According to B3LYP-D4/C-PCM with no outer waters, [Hf(CO3)(OH)2(H2O)3] dissolved in water (pentagonal bipyramidal, singlet, ligand bound by 2 O; ligand, in any protonation state: carbonate) has an O–H bond length for the most positively charged H of 0.972 angstrom, a zero-point energy correction of 298.7 kJ/mol and a coordination number of the Hf center of 7. According to B3LYP-D4/C-PCM with no outer waters, aqueous [ZrF2(OH)2(H2O)2] (distorted octahedral, singlet) has an O–H bond length for the most positively charged H of 0.971 angstrom, a zero-point energy correction of 195.4 kJ/mol and a coordination number of the Zr center of 6. According to B3LYP-D4/C-PCM with no outer waters, [Sb(HO2)2(OH)4]- in aqueous media (octahedral, singlet, ligand bound by 2 O, protonated at O ×2; ligand, in any protonation state: peroxide) has an O–H bond length for the most positively charged H of 0.975 angstrom, a zero-point energy correction of 228.0 kJ/mol and a coordination number of the Sb center of 6. At the B3LYP-D4/C-PCM with no outer waters level, aqueous [WO2(C6H6O7)(OH)]⁻ (distorted octahedral, singlet, ligand bound by 1 alcohol O and 2 carboxyl O, protonated at carboxyl O ×2; ligand, in any protonation state: citrate) shows an O–H bond length for the most positively charged H of 0.978 angstrom, a zero-point energy correction of 394.2 kJ/mol and a coordination number of the W center of 6. According to B3LYP-D4/C-PCM with no outer waters, [Ta(NCS)(OH)4(H2O)] dissolved in water (distorted octahedral, singlet, ligand bound by 1 N; ligand, in any protonation state: thiocyanate) has an O–H bond length for the most positively charged H of 0.972 angstrom, a zero-point energy correction of 225.5 kJ/mol and a coordination number of the Ta center of 6. At the B3LYP-D4/C-PCM with no outer waters level, [Cu(H2O)4]⁺(aq) (tetrahedrally coordinated, S = 0 state) shows an O–H bond length for the most positively charged H of 0.970 angstrom, a zero-point energy correction of 247.7 kJ/mol, a harmonic frequency of the symmetric copper–ligand stretching mode of 277 cm^-1 and a coordination number of the Cu center of 4. At the B3LYP-D4/C-PCM with no outer waters level, the aqueous [Cu(CH4N2S)(H2O)5]²⁺ ion (octahedral, doublet, ligand bound by 1 S; ligand, in any protonation state: thiourea) (remark: a structure keeps a stray imaginary mode) shows an O–H bond length for the most positively charged H of 0.973 angstrom, a zero-point energy correction of 485.5 kJ/mol and a coordination number of the Cu center of 6. According to B3LYP-D4/C-PCM with no outer waters, [Cu(H3SiO4)(H2O)] dissolved in water (linear, singlet, ligand bound by 1 O, protonated at O ×3; ligand, in any protonation state: silicate) has an O–H bond length for the most positively charged H of 0.973 angstrom, a zero-point energy correction of 186.8 kJ/mol and a coordination number of the Cu center of 2.